Calculations on Cu8In3Sn [R3m, rhombohedral] with r2SCAN+SOC yield a volume of 14.7 Å³/atom.
Calculations on In2B2N3Sb [Imm2, orthorhombic] with AM05 (remark: doubtful: it includes the strain energy of another functional's geometry) yield an energy of formation of 0.14 eV/atom.
Calculations on BaZrS4 [C2/c, monoclinic] with AM05 (remark: doubtful: it includes the strain energy of another functional's geometry) yield an energy of formation of -1.36 eV/atom.
Calculations on Sr2PtNi3 [R-3m, rhombohedral] with DFT-HSE06 yield a density of states within about 0.2 eV of the Fermi level of 0.351 states/eV per atom, a shear modulus (Hill average) of 37.30 GPa, a Young's modulus (Hill average) of 98.28 GPa, an elastic constant C11 of 138.1 GPa, an elastic constant C12 of 60.16 GPa and an elastic constant C13 of 65.68 GPa.
With DFT-HSE06, we obtain for Ta2MoPt [P4/mmm, tetragonal] an energy of formation of -0.46 eV/atom.
Calculations on Ru (ruthenium metal) [Fm-3m, cubic] (under biaxial strain of +1% in the (111) plane) with DFT-r2SCAN yield a lattice constant a of 3.804 Å, a density of 12.20 g/cm³, a mean distance to the nearest neighbour of 2.676 Å, a shortest distance from Ru to its first shell of neighbours of 2.676 Å, a longest distance from Ru to its first shell of neighbours of 2.703 Å and a strain normal to the (111) plane of -0.520 %. In experiments on unstrained Ru (hcp, P63/mmc), the density is 12.1 g/cm³ (298 K).
With DFT-HSE06, we obtain for Ge8H26Al2N4 [P-1, triclinic] a mean electron mass of 0.57 m_e.
With HSE06+D3(BJ), we obtain for C6ClI2N3O6 [C2] (remark: doubtful: it includes the strain energy of another functional's geometry) an energy of formation of 0.07 eV/atom.